Relaxed structures from a DFT study of these cases:
- bulk polar (Pca21) Hf0.5Zr0.5O2; ordered alloy, stress-free
- bulk bcc W; stress-free
- a shorted capacitor of polar (Pca21) Hf0.5Zr0.5O2 (001) between W(110) electrodes; 8 cation planes thick, ordered alloy, bcc W strained to fit the film, abrupt single-domain model

They can include metastable forms, forms that only their symmetry keeps from distorting, and reference structures, such as a clean host or a free molecule. Many lattices were held, and may come from another functional. Learned potentials proposed many of the starting structures, and made any amorphous part.

A periodic stack of film and electrode (21 Hf, 6 Mo, 102 O, 55 W and 21 Zr atoms), relaxed in r2SCAN+rVV10 with its third lattice vector free:
205
Lattice="5.2453 0 0 0.0046 15.1053 0 1.0167 -7.0811 31.7561" pbc="T T T"
Zr 2.511 7.552 0.016
Hf 5.088 10.028 0.077
O 0.735 6.624 0.58
O 3.368 11 0.637
O 3.358 0.94 0.653
O 0.741 1.559 0.745
O 3.418 5.974 0.748
O 0.799 11.626 0.806
O 1.386 8.989 1.115
O 3.997 13.609 1.145
O 3.988 3.531 1.171
O 1.343 4.042 1.17
O 4.02 8.62 1.199
O 1.359 14.101 1.166
Zr 2.759 -0.042 2.471
Hf 0.148 2.616 2.486
Zr 2.775 4.934 2.514
Hf 0.147 7.616 2.461
Zr 2.747 10.026 2.48
Hf 0.153 12.715 2.495
O 1.916 6.678 3.113
O 4.536 0.923 3.183
O 1.914 1.656 3.176
O 4.55 5.942 3.187
O 4.525 11.001 3.156
O 1.901 11.719 3.204
O 3.852 3.577 3.734
O 1.201 3.993 3.732
O 3.825 8.635 3.705
O 1.175 9.02 3.678
O 3.837 13.673 3.718
O 1.201 14.08 3.729
Hf 5.049 -0.077 5.015
Zr 2.433 2.609 5.036
Hf 5.057 4.95 5.023
Zr 2.438 7.646 4.998
Hf 5.056 9.995 4.99
Zr 2.436 12.693 5.03
O 3.275 5.91 5.635
O 3.29 0.885 5.683
O 0.655 1.63 5.695
O 0.655 6.677 5.655
O 3.298 10.964 5.658
O 0.661 11.705 5.696
O 4.006 8.619 6.237
O 1.362 9.038 6.224
O 1.353 -1.033 6.274
O 3.997 3.576 6.265
O 1.353 3.995 6.262
O 4.007 13.653 6.273
Hf 5.39 2.625 7.542
Zr 2.77 4.971 7.544
Hf 5.399 7.665 7.514
Zr 2.774 10.008 7.528
Hf 5.407 12.703 7.546
Zr 2.777 -0.071 7.56
O 1.938 6.723 8.127
O 4.546 0.911 8.233
O 1.921 1.661 8.181
O 4.567 5.93 8.151
O 4.555 10.989 8.195
O 1.928 11.742 8.195
O 3.859 -1.45 8.817
O 1.211 -1.027 8.821
O 3.853 3.578 8.783
O 1.205 4 8.782
O 3.857 8.627 8.765
O 1.214 9.048 8.756
Hf 5.043 4.955 10.043
Zr 2.437 7.65 10.046
Hf 5.075 10.001 10.036
Hf 5.047 -0.088 10.092
Zr 2.436 2.609 10.063
Zr 2.433 12.71 10.094
O 3.235 5.868 10.588
O 0.613 6.715 10.62
O 3.282 0.877 10.74
O 0.651 1.636 10.721
O 3.301 10.97 10.681
O 0.671 11.72 10.757
O 3.978 3.568 11.308
O 1.335 3.992 11.293
O 4.009 8.629 11.282
O 1.357 9.058 11.272
O 3.997 -1.458 11.377
O 1.353 -1.016 11.371
Zr 2.751 4.955 12.548
Hf 5.414 7.657 12.523
Zr 2.791 10.047 12.54
Hf 5.435 -2.38 12.633
Hf 5.388 2.607 12.566
Zr 2.797 -0.063 12.658
O 4.582 5.869 13.031
O 2.01 6.802 12.955
O 1.928 1.679 13.221
O 4.586 10.992 13.237
O 1.976 11.782 13.245
O 4.581 0.875 13.27
O 3.853 3.532 13.828
O 1.186 4.004 13.805
O 3.901 8.65 13.786
O 1.266 9.082 13.773
O 3.914 -1.459 13.946
O 1.254 -1.014 13.944
Zr 2.479 7.656 14.935
Hf 4.959 4.946 14.981
Hf 5.123 9.971 15.044
Zr 2.394 2.637 15.132
Zr 2.503 -2.395 15.188
Hf 5.085 -0.07 15.188
O 0.491 6.838 15.196
O 3.012 5.742 15.261
O 0.674 -3.404 15.712
O 3.197 0.846 15.677
O 0.574 1.734 15.719
O 3.308 10.921 15.707
O 1.168 4.116 16.292
O 4.153 8.591 16.342
O 1.499 8.976 16.295
O 3.856 3.696 16.418
O 1.433 -1.112 16.515
O 4.108 -1.351 16.561
Mo 5.687 7.379 17.201
Mo 2.581 5.277 17.275
O 4.23 6.193 17.444
Mo 5.429 2.792 17.534
Mo 2.989 9.85 17.486
Mo 5.522 -2.596 17.572
Mo 2.823 0.026 17.655
O 1.229 1.127 18.124
O 3.947 1.569 18.09
O 4.357 11.056 18.054
O 1.684 -3.925 18.202
O 2.023 3.674 18.549
O 2.825 -1.75 18.631
O 1.418 6.295 18.595
O 0.648 8.786 18.622
O 5.605 -1.106 18.916
O 3.169 8.367 18.921
O 4.819 4.205 18.966
W 1.892 9.834 19.935
W 1.571 -2.602 19.979
W 1.219 0.379 20.017
W 3.995 -1.117 20.139
W 4.404 -3.944 20.17
W 3.617 1.465 20.156
W 0.768 2.974 20.163
W 3.141 4.272 20.19
W 5.434 5.716 20.244
W 2.597 6.917 20.23
W 4.841 8.327 20.225
W 5.861 -4.626 22.273
W 2.995 -3.236 22.257
W 5.42 -1.854 22.299
W 2.547 -0.506 22.311
W 4.985 0.883 22.332
W 1.15 7.755 22.326
W 3.471 9.111 22.322
W 2.139 2.239 22.366
W 4.498 3.615 22.384
W 1.599 4.971 22.367
W 3.991 6.337 22.411
W 2.063 -5.293 24.511
W 4.445 -3.924 24.482
W 1.592 -2.558 24.499
W 3.978 -1.192 24.518
W 1.14 0.177 24.539
W 3.541 1.543 24.548
W 4.941 8.432 24.549
W 5.934 2.921 24.576
W 3.058 4.298 24.599
W 5.435 5.677 24.581
W 2.56 7.052 24.556
W 5.899 -4.619 26.696
W 3.03 -3.255 26.698
W 5.402 -1.874 26.73
W 3.491 9.105 26.715
W 2.558 -0.497 26.751
W 4.944 0.828 26.785
W 2.082 2.206 26.763
W 4.469 3.591 26.77
W 1.624 5.018 26.807
W 3.992 6.369 26.804
W 1.114 7.743 26.792
W 4.42 -4.024 28.795
W 1.65 -2.522 28.804
W 3.136 4.243 28.841
W 5.969 2.939 28.894
W 4.906 8.517 28.88
W 1.983 -5.31 28.979
W 3.985 -1.284 28.997
W 1.04 0.028 29.009
W 3.486 1.409 28.989
W 5.428 5.577 29.049
W 2.544 7.165 28.986
O 2.374 2.866 30.253
O 4.364 7.12 30.348
O 5.207 1.625 30.353
O 1.69 -3.73 30.495
O 4.29 -2.852 30.513
O 1.589 6.308 30.599
Zr 3.405 -4.466 31.708
Hf 6.04 -2.168 31.686
Zr 3.429 5.589 31.697
Hf 6.065 7.967 31.736

A periodic stack of film and electrode (21 Hf, 6 Mo, 102 O, 55 W and 21 Zr atoms), relaxed in r2SCAN+rVV10 with its third lattice vector free:
205
Lattice="5.2453 0 0 0.0046 15.1053 0 0.5596 -0.7944 32.0409" pbc="T T T"
Mo 4.795 4.988 0.031
O 3.206 1.196 0.485
O 0.584 1.619 0.609
O 3.153 6.121 0.642
O 0.529 6.601 0.572
O 0.542 11.61 0.625
O 3.192 11.376 0.744
O 3.801 3.653 1.18
O 1.182 4.058 1.248
O 4.423 9.142 1.151
O 1.774 13.763 1.185
O 1.805 8.699 1.251
O 4.412 14.135 1.364
Zr 2.731 -0.035 2.448
Hf 0.139 7.788 2.406
Zr 2.808 10.126 2.41
Hf 0.189 12.702 2.435
Hf 0.058 2.68 2.493
Zr 2.68 5.076 2.508
O 1.795 1.685 3.132
O 4.451 6.076 3.14
O 4.403 1.053 3.232
O 1.77 6.708 3.21
O 1.839 11.721 3.235
O 4.48 11.121 3.255
O 3.814 8.681 3.647
O 3.773 3.693 3.7
O 1.123 4.039 3.727
O 1.16 9.122 3.681
O 3.785 13.723 3.712
O 1.153 14.147 3.668
Hf 5.004 -0.025 4.972
Zr 2.385 2.658 4.978
Hf 5.01 5.061 4.971
Zr 2.394 7.742 4.97
Hf 5.034 10.067 4.983
Zr 2.411 12.735 4.997
O 3.252 0.964 5.685
O 0.622 1.676 5.689
O 3.248 6.017 5.651
O 0.634 6.727 5.714
O 3.274 11.039 5.706
O 0.639 11.742 5.731
O 3.974 3.671 6.223
O 1.331 4.048 6.231
O 3.976 8.69 6.229
O 1.335 9.09 6.241
O 3.978 13.726 6.248
O 1.329 14.119 6.227
Zr 2.721 -0.001 7.515
Hf 5.345 2.698 7.494
Zr 2.72 5.044 7.501
Hf 5.358 7.734 7.514
Zr 2.737 10.073 7.524
Hf 5.356 12.757 7.515
O 4.491 0.998 8.214
O 1.863 1.723 8.182
O 4.496 6.033 8.206
O 1.869 6.758 8.201
O 4.5 11.062 8.237
O 1.877 11.79 8.2
O 3.792 3.67 8.759
O 1.147 4.067 8.762
O 3.805 8.694 8.78
O 1.16 9.102 8.79
O 3.798 13.733 8.773
O 1.156 14.133 8.768
Hf 5.008 -0.011 10.025
Zr 2.39 2.687 10.025
Hf 5.011 5.035 10.026
Zr 2.395 12.745 10.043
Zr 2.39 7.725 10.055
Hf 5.011 10.053 10.053
O 3.241 0.959 10.702
O 0.614 1.699 10.717
O 3.24 5.992 10.699
O 0.615 6.74 10.74
O 3.242 11.017 10.719
O 0.612 11.771 10.721
O 3.959 3.658 11.294
O 1.32 4.063 11.288
O 3.961 8.679 11.326
O 1.316 9.1 11.34
O 3.966 13.723 11.299
O 1.318 14.129 11.296
Zr 2.731 -0.009 12.549
Hf 5.354 2.694 12.53
Hf 5.358 12.751 12.55
Zr 2.73 5.047 12.558
Hf 5.372 7.732 12.584
Zr 2.749 10.074 12.593
O 4.508 0.98 13.225
O 1.873 1.728 13.195
O 4.541 5.983 13.204
O 1.912 6.794 13.212
O 4.548 11.011 13.217
O 1.91 11.833 13.175
O 3.817 3.639 13.84
O 1.172 4.061 13.813
O 3.812 13.713 13.824
O 1.16 14.147 13.83
O 3.843 8.666 13.869
O 1.197 9.121 13.91
Hf 5.004 4.995 15.041
Hf 4.979 -0.008 15.063
Zr 2.383 2.631 15.053
Zr 2.395 7.742 15.122
Hf 5.001 10.067 15.108
Zr 2.353 12.794 15.071
O 3.26 5.978 15.638
O 3.2 11.021 15.594
O 0.597 11.809 15.638
O 3.184 0.894 15.659
O 0.576 1.697 15.748
O 0.605 6.758 15.662
O 1.297 3.977 16.343
O 3.897 3.683 16.428
O 3.893 8.763 16.42
O 3.926 13.687 16.381
O 1.221 14.2 16.403
O 1.255 9.045 16.564
Hf 5.22 7.601 17.527
Zr 2.776 -0.171 17.646
Hf 5.326 2.716 17.553
Zr 2.651 5.036 17.572
Zr 2.706 10.235 17.551
Hf 5.368 12.783 17.565
O 4.697 10.908 17.939
O 2.075 12.165 17.902
O 0.724 5.77 18.024
O 4.074 1.275 18.102
O 3.302 6.911 18.054
O 1.438 1.355 18.493
W 0.689 5.462 20.021
W 4.849 10.894 19.995
W 2.091 12.396 19.981
W 4.025 1.385 20.148
W 1.282 2.761 20.15
W 3.162 6.901 20.063
W 1.49 -0.023 20.162
W 3.613 4.118 20.199
W 4.415 13.729 20.171
W 5.471 8.257 20.334
W 2.554 9.59 20.312
W 5.434 0.692 22.345
W 4.994 3.438 22.342
W 2.121 4.814 22.333
W 3.52 11.681 22.327
W 0.656 13.016 22.304
W 3.029 14.402 22.329
W 2.582 2.053 22.352
W 4.504 6.167 22.371
W 1.635 7.509 22.379
W 4.003 8.924 22.389
W 1.138 10.344 22.362
W 1.613 -0.01 24.536
W 0.695 5.484 24.548
W 4.94 10.988 24.535
W 2.077 12.361 24.549
W 4.474 13.729 24.535
W 4.011 1.364 24.554
W 1.168 2.742 24.55
W 3.558 4.112 24.563
W 3.074 6.861 24.562
W 5.446 8.255 24.579
W 2.566 9.614 24.564
W 3.487 11.649 26.737
W 0.626 13.034 26.72
W 5.447 0.681 26.771
W 2.601 2.045 26.754
W 4.998 3.435 26.779
W 2.155 4.79 26.751
W 4.513 6.201 26.776
W 1.632 7.569 26.773
W 3.997 8.953 26.785
W 1.117 10.28 26.821
W 3.049 14.415 26.765
W 0.788 5.482 28.85
W 3.087 6.936 28.842
W 4.862 11.037 28.892
W 1.999 12.375 28.948
W 4.41 13.673 28.902
W 1.63 -0.214 28.958
W 4.033 1.526 28.964
W 1.234 2.687 28.961
W 2.509 9.553 29.027
W 3.726 4.139 29.064
W 5.439 8.179 29.136
O 5.056 0.155 30.09
O 2.353 1.201 30.171
O 2.431 5.501 30.159
O 1.292 10.965 30.27
O 4.923 5.114 30.447
O 3.773 10.413 30.503
O 4.035 2.847 30.72
O 4.17 7.639 30.713
O 1.585 13.581 30.725
O 1.507 8.418 30.757
O 1.381 3.241 30.912
O 4.165 13.067 30.957
Mo 2.617 11.858 31.643
Mo 5.184 9.524 31.681
Mo 2.655 6.759 31.792
Mo 5.291 -0.679 31.918
Mo 2.712 2.004 32.021
